crystal	symmetry	system	functional	result
Zn3Sn2CaO6	P4mm	-	r²SCAN+D3(BJ)	average volume per atom 15.6 Å^3/atom
Cu2IrBa	R-3m	-	HISS	computed band gap 0.00 eV
SnZnS2	P63mc	-	HSE06	effective mass of electrons 0.47 m_e
Ta3Fe	Pm-3n	-	OFR2	density of states N(E) averaged over approximately E_F ± 0.2 eV 0.719 states/eV per atom
Ni3CoSi4	Pmc21	(001)-plane biaxial strain: -3%	r2SCAN	lattice parameter along the a axis 6.294 Å; b 5.490 Å; lattice parameter c 5.284 Å; density 6.318 g/cm³; average nearest-neighbor distance 2.246 Å; shortest Ni–neighbor distance in the first coordination shell 2.255 Å
FePTe4	C2/m	-	rev-vdW-DF2	density of states N(E) averaged over approximately E_F ± 0.2 eV 0.650 states/eV per atom
Al2NiCo	P4/mmm	-	HSE06	frequency of the lowest Γ-point optical mode (negative values denote imaginary frequencies) 177.8 cm⁻¹
Cd5CuO6	P31m	-	r2SCAN	total magnetic moment per atom 0.08 μB/atom
MnFe2In	P4/mmm	-	r2SCAN	average volume per atom 14.6 Å^3/atom
Ni2CoCuSn4	P-3m1	-	r2SCAN	density of states N(E) averaged over approximately E_F ± 0.2 eV 0.565 states/eV per atom; shear modulus (VRH average) 54.37 GPa; modulus of elasticity (Hill average) 141.5 GPa; elastic modulus C11 172.2 GPa; elastic modulus C12 98.22 GPa; elastic modulus C13 80.21 GPa
PtAgF4	C2/m	-	WC	density of states N(E) averaged over approximately E_F ± 0.2 eV 0.713 states/eV per atom
Al2Pt2Ce	P4/nmm	-	r2SCAN	spin polarization around the Fermi energy 39.20 %; maximum local spin moment 0.852 Bohr magnetons
SnGe	C2/m	-3.6% biaxial strain in the (010) plane	r2SCAN	lattice parameter along the a axis 5.991 Å; b 5.670 Å; lattice parameter c 5.954 Å; density 7.299 g/cm³; average nearest-neighbor distance 2.686 Å; shortest Ge–neighbor distance in the first coordination shell 2.540 Å
ZnAuPtNi	P4/mmm	ferromagnetic	PBEsol	E_form -0.22 eV/atom
RuMo4Ti	C2/m	-	PET-OMat-S (machine-learned potential)	E_form -0.05 eV/atom
Ca3GeSe4	P4/mmm	-	GLLB-SC	effective mass of electrons 0.19 m_e